DFT results

LC-ωPBE gives a Si dangling bond (backed by three Si, a centre of the Pb family) near the interface of SiO<sub>2</sub>/Si<sub>0.75</sub>Ge<sub>0.25</sub>(110) interface with the Si<sub>0.75</sub>Ge<sub>0.25</sub> strained to Si (0.9 Å into the Si0.75Ge0.25 from interface 1, total charge 0, reaction: Si• + HF → Si-F + H) (remark: one path at one site in one model; the released atom ends up bonded, not free; not checked against measurements) an initial-state energy relative to the isolated neutral dangling bond and gas-phase HF of 0.14 eV, an E<sub>TS</sub> − E(DB⁰) − E(HF, gas) of 1.36 eV, an energy of the reaction-path end point relative to the neutral dangling bond and HF at infinite separation of 0.10 eV and a ΔE(∞), reactants and products each at infinite separation of 0.18 eV.
r²SCAN+rVV10 gives a Ga dangling bond (backed by two As and one O) near the interface of Al2O3 on Ga-terminated GaAs(001) (0.5 Å into the GaAs from interface 2, the lower cation-terminated (001) face of GaAs against Al2O3, total charge 0, reaction: Ga• + HF → Ga-F + H) (remark: one path at one site in one model; the released atom ends up bonded, not free; not checked against measurements) an initial-state energy relative to the isolated neutral dangling bond and gas-phase HF of -0.17 eV, an E<sub>TS</sub> − E(DB⁰) − E(HF, gas) of -0.06 eV and a ΔE(∞), reactants and products each at infinite separation of 0.27 eV.
LC-ωPBE predicts that a Si dangling bond (backed by three Si) near the interface of Al2O3 on Si(001) (0.9 Å into the Si from interface 1, the upper (001) face of Si against Al2O3, total charge 0, reaction: Si• + HF → Si-F + H) (remark: one path at one site in one model; the start was held apart, and is no minimum; the released atom ends up bonded, not free; the path dips below its start; not checked against measurements) has an initial-state energy relative to the isolated neutral dangling bond and gas-phase HF of -0.21 eV.
HISS predicts that a near-interface Si dangling-bond defect backed by one N and two C at nitrided SiO<sub>2</sub> on 4H-SiC(11-20) (0.6 Å into the 4H-SiC from interface 1, total charge 0, reaction: Si• + HF → Si-F + H) (remark: one path at one site in one model; not checked against measurements) has an initial-state energy relative to the isolated neutral dangling bond and gas-phase HF of 0.07 eV, an E<sub>TS</sub> − E(DB⁰) − E(HF, gas) of 1.00 eV and a ΔE(∞), reactants and products each at infinite separation of -0.77 eV.
r²SCAN+rVV10 gives a Si dangling bond (back-bonded to two Ge and one Si) near the HfO<sub>2</sub>/SiO<sub>2</sub>/Si<sub>0.75</sub>Ge<sub>0.25</sub>(001) interface with Si<sub>0.75</sub>Ge<sub>0.25</sub> strained to Si (0.6 Å into the Si0.75Ge0.25 from interface 4, the lower (001) face of Si0.75Ge0.25 against SiO2, total charge 0, reaction: Si• + HF → Si-F + H) (remark: one path at one site in one model; the released atom ends up bonded, not free; not checked against measurements) an initial-state energy relative to the isolated neutral dangling bond and gas-phase HF of -0.37 eV, an energy of the reaction-path end point relative to the neutral dangling bond and HF at infinite separation of -0.47 eV and a ΔE(∞), reactants and products each at infinite separation of 0.39 eV.
LC-ωPBE predicts that a Ge dangling bond (backed by two Ge and one O) near the interface of Al2O3 on Ge(001) (0.3 Å into the Ge from interface 2, the lower (001) face of Ge against Al2O3, total charge 0, reaction: Ge• + HF → Ge-F + H) (remark: one path at one site in one model; the released atom ends up bonded, not free; the start is hardly a minimum; not checked against measurements) has an initial-state energy relative to the isolated neutral dangling bond and gas-phase HF of 0.09 eV.
HSE06 predicts that a Si dangling bond (backed by three Si, a centre of the Pb family) near the interface of SiO<sub>2</sub> on (110) silicon (0.9 Å into the Si from interface 1, total charge 0, reaction: Si• + HF → Si-F + H) (remark: one path at one site in one model; the released atom ends up bonded, not free; not checked against measurements) has an initial-state energy relative to the isolated neutral dangling bond and gas-phase HF of 0.12 eV, an E<sub>TS</sub> − E(DB⁰) − E(HF, gas) of 1.19 eV, an energy of the reaction-path end point relative to the neutral dangling bond and HF at infinite separation of 0.00 eV and a ΔE(∞), reactants and products each at infinite separation of 0.33 eV.